Calculated properties

Compound; Case; Method; Remark; Result
O vacancy close to the Si(001)/SiO2 interface; 0.0 Å into the Si from interface 1, total charge 0, reaction: Si-Si + H2O → Si-OH + H-Si; HSE06 hybrid DFT; "one path at one site in one model; the bonds that change differ from those named; may include a change elsewhere in the stack; not checked against measurements"; "forward activation energy 2.11 eV; back-reaction barrier, Eb,rev 2.24 eV; energy of reaction (final minus initial state) -0.13 eV"
O vacancy near the interface of orthorhombic Hf0.5Zr0.5O2(100) on amorphous Al2O3; 0.0 Å into the amorphous Al2O3 from interface 1, total charge 0, reaction: among the atoms of the O vacancy + H2, a step that breaks Al-H and Al-H and forms Zr-H and Hf-H; r²SCAN+rVV10; "one path at one site in one model; a more direct path may be much lower; a higher saddle may be missing; more than one step, with one saddle converged; not checked against measurements"; forward activation energy 1.04 eV
O vacancy in the vicinity of the a-InGa3Zn2O8/a-HfO2 interface; 0.9 Å into the amorphous HfO2 from interface 2, total charge +2, reaction: H in the O vacancy + H on a nearby anion → the vacancy + H2; HSE06 hybrid DFT; "one path at one site in one model; not checked against measurements"; "forward activation energy 1.70 eV; back-reaction barrier, Eb,rev 0.35 eV; energy of reaction (final minus initial state) 1.35 eV"
a Si dangling bond (backed by two Si and one O) near the interface of SiO2 on Si0.75Ge0.25(001) strained to Si; 0.7 Å into the Si0.75Ge0.25 from interface 2, total charge 0, reaction: Si• + H2 → Si-H + H; RPBE; "one path at one site in one model; the released atom ends up bonded, not free; the same calculation in HSE06 missed its lab check"; "forward activation energy 0.36 eV; back-reaction barrier, Eb,rev 0.41 eV; energy of reaction (final minus initial state) -0.05 eV"
a Si dangling bond (backed by three N) near the interface of Si3N4 on the polar faces of Al0.25Ga0.75N; 1.0 Å into the amorphous Si3N4 from interface 2, the N face, (000-1), of Al0.25Ga0.75N against Si3N4, total charge 0, reaction: Si• + HF → Si-F + H; RPBE; "one path at one site in one model; the released atom ends up bonded, not free; the start was held apart, and is no minimum; a doubtful saddle; no saddle lies above both ends; not checked against measurements"; forward activation energy 0.00 eV
regular O atom near the amorphous Al2O3/bixbyite In2O3(001) interface; 0.0 Å into the amorphous Al2O3 from interface 2, total charge +1, reaction: O-H → H on another O, sought towards the channel's middle; HSE06 hybrid DFT; "one path at one site in one model; not checked against measurements"; forward activation energy 0.12 eV
As dangling bond (backed by two Ga and one As) near the interface of Al2O3 on As-terminated GaAs(001); 1.2 Å into the GaAs from interface 1, the upper As-terminated (001) face of GaAs against Al2O3, total charge 0, reaction: As• + H2 → As-H + H; r²SCAN+rVV10; "one path at one site in one model; a route with other bond changes is lower; the released atom ends up bonded, not free; not checked against measurements"; "forward activation energy 0.74 eV; back-reaction barrier, Eb,rev 0.49 eV"
an N dangling bond (backed by three Ga) near the interface of Si3N4 on GaN(1-100); 1.0 Å into the GaN from interface 2, total charge 0, reaction: N• + H2 → N-H + H; HISS; "one path at one site in one model; the start was held apart, and is no minimum; a doubtful saddle; no saddle lies above both ends; more than one step, with one saddle converged; not checked against measurements"; forward activation energy 0.00 eV
regular zinc-oxygen bond near the interface of amorphous SiO2 on amorphous InGaZnO4; 0.6 Å into the amorphous SiO2 from interface 1, total charge 0, reaction: among the atoms of Zn-O + NH3, a step that breaks In-O, In-O, Zn-O, Zn-O, Zn-O, Si-N and N-H and forms In-O, Zn-N, Zn-O, Zn-N and O-H; HSE06 hybrid DFT; "one path at one site in one model; a more direct path may be much lower; may include a change elsewhere in the stack; not checked against measurements"; "forward activation energy 4.21 eV; back-reaction barrier, Eb,rev 1.78 eV"
O vacancy in the vicinity of the a-InGa3Zn2O8/a-Al2O3 interface; 0.7 Å into the amorphous Al2O3 from interface 1, total charge +1, reaction: H in the O vacancy → the vacancy + H on a nearby anion; HSE06 hybrid DFT; "one path at one site in one model; not checked against measurements"; "forward activation energy 2.58 eV; back-reaction barrier, Eb,rev 0.26 eV; energy of reaction (final minus initial state) 2.33 eV"
a C dangling bond (backed by three Si) near the interface of SiO2 on the polar faces of 4H-SiC; 0.8 Å into the 4H-SiC from interface 2, the C face, (000-1), of 4H-SiC against SiO2, total charge 0, reaction: C• + HF → C-F + H; LC-ωPBE; "one path at one site in one model; not checked against measurements"; "forward activation energy 2.85 eV; back-reaction barrier, Eb,rev 1.35 eV; energy of reaction (final minus initial state) 1.49 eV"
threefold-coordinated Si with back bonds to one Ge, one O and one Si near the interface of HfO2/SiO2 on Si-strained Si0.5Ge0.5(001); 0.4 Å into the Si0.5Ge0.5 from interface 4, the lower (001) face of Si0.5Ge0.5 against SiO2, total charge 0, reaction: Si• + H2 → Si-H + H; HSE06 hybrid DFT; "one path at one site in one model; the released atom ends up bonded, not free; this method missed its lab check"; forward activation energy 1.00 eV
near-interface trivalent silicon (two N back bonds, one O back bond), Si4O5N2 on Si(001); 4.1 Å into the amorphous Si4O5N2 from interface 1, total charge 0, reaction: Si-H + H′2 → Si-H′ + HH′; HISS; "one path at one site in one model; not checked against measurements"; "forward activation energy 2.05 eV; back-reaction barrier, Eb,rev 3.16 eV; energy of reaction (final minus initial state) -1.11 eV"
threefold-coordinated Ge atom with one dangling bond and three Ge neighbours, near the interface between GeO2 and Ge(001); 0.9 Å into the Ge from interface 1, total charge 0, reaction: Ge-H + H′2 → Ge-H′ + HH′; r2SCAN meta-GGA; "one path at one site in one model; not checked against measurements"; "forward activation energy 2.88 eV; back-reaction barrier, Eb,rev 2.90 eV; energy of reaction (final minus initial state) -0.03 eV"
regular Hf-O bond near the interface of amorphous HfO2 on monolayer MoS2; 2.1 Å into the amorphous HfO2 from interface 1, total charge 0, reaction: Hf-O + H2 → Hf-H + H-O; RPBE; "one path at one site in one model; not checked against measurements"; "forward activation energy 0.52 eV; back-reaction barrier, Eb,rev 0.11 eV; energy of reaction (final minus initial state) 0.41 eV"
N vacancy close to the Si(001)/Si2N2O interface; 0.2 Å into the Si from interface 1, total charge +2, reaction: H in the N vacancy → the vacancy + H on a nearby anion; r2SCAN meta-GGA; "one path at one site in one model; not checked against measurements"; "forward activation energy 2.13 eV; back-reaction barrier, Eb,rev 1.69 eV; energy of reaction (final minus initial state) 0.44 eV"
As_2O≡Ga• defect near the interface of Al2O3 on cation-ended In0.5Ga0.5As(001); 0.5 Å into the In0.5Ga0.5As from interface 2, the lower cation-terminated (001) face of In0.5Ga0.5As against Al2O3, total charge +1, reaction: Ga-H + H in a bond of the channel → bare Ga + H2; HSE06 hybrid DFT; "one path at one site in one model; the bonds that change differ from those named; not checked against measurements"; "forward activation energy 0.85 eV; back-reaction barrier, Eb,rev 0.98 eV; energy of reaction (final minus initial state) -0.13 eV"
a Si dangling bond (backed by three Si) near the interface of Al2O3 on Si(001); 0.5 Å into the Si from interface 2, the lower (001) face of Si against Al2O3, total charge 0, reaction: Si• + H2 → Si-H + H; LC-ωPBE; "one path at one site in one model; the released atom ends up bonded, not free; the same calculation in HSE06 missed its lab check"; "forward activation energy 0.96 eV; back-reaction barrier, Eb,rev 1.03 eV; energy of reaction (final minus initial state) -0.06 eV"
near-interface N vacancy in Al2O3/Al0.25Ga0.75N(0001); 6.1 Å into the Al0.25Ga0.75N from interface 2, the N face, (000-1), of Al0.25Ga0.75N against Al2O3, total charge +2, reaction: H in the N vacancy → the vacancy + H on a nearby anion; HISS; "one path at one site in one model; not checked against measurements"; forward activation energy 2.55 eV
O vacancy near the interface of orthorhombic Hf0.5Zr0.5O2(100) on amorphous SiO2; 1.8 Å into the amorphous SiO2 from interface 1, total charge 0, reaction: Si-Si + H2O → Si-OH + H-Si; r²SCAN+rVV10; "one path at one site in one model; the bonds that change differ from those named; not checked against measurements"; "forward activation energy 2.16 eV; back-reaction barrier, Eb,rev 1.79 eV; energy of reaction (final minus initial state) 0.36 eV"
carbon dangling bond back-bonded to three silicon atoms near the interface of Al2O3 with the (0001) face of 4H-SiC; 1.0 Å into the 4H-SiC from interface 2, the C face, (000-1), of 4H-SiC against Al2O3, total charge 0, reaction: among the atoms of C• + H2, a step that breaks C-H and Al-H and forms C-H, Al-H and Al-H; r²SCAN+rVV10; "one path at one site in one model; a more direct path may be much lower; an end point may not be fully relaxed; more than one step, with one saddle converged; the path dips below its start; the same calculation in HSE06 missed its lab check"; forward activation energy 0.22 eV
an N dangling bond (backed by two Si) near the interface of Si3N4 on Si(001); 4.1 Å into the amorphous Si3N4 from interface 2, total charge 0, reaction: N• + H2 → N-H + H; HSE06 hybrid DFT; "one path at one site in one model; the start was held apart, and is no minimum; the H2 is bound to the site; the released atom ends up bonded, not free; a doubtful saddle; no saddle lies above both ends; a carrier stays in the bands, so the reacting atoms have another charge; not checked against measurements"; forward activation energy 0.00 eV
near-interface oxygen vacancy in the a-Al2O3/ZnO(11-20) stack; 0.5 Å into the amorphous Al2O3 from interface 1, total charge +2, reaction: H in the O vacancy + H on a nearby anion → the vacancy + H2; HSE06 hybrid DFT; "one path at one site in one model; not checked against measurements"; forward activation energy 0.81 eV
Si DB with three Si nearest neighbours near the interface of Si(001)/SiO2/HfO2; 0.4 Å into the Si from interface 1, the upper (001) face of Si against SiO2, total charge +1, reaction: Si-H + H in a bond of the channel → bare Si + H2; HSE06 hybrid DFT; "one path at one site in one model; this method missed its lab check"; "forward activation energy 0.86 eV; back-reaction barrier, Eb,rev 0.46 eV; energy of reaction (final minus initial state) 0.40 eV"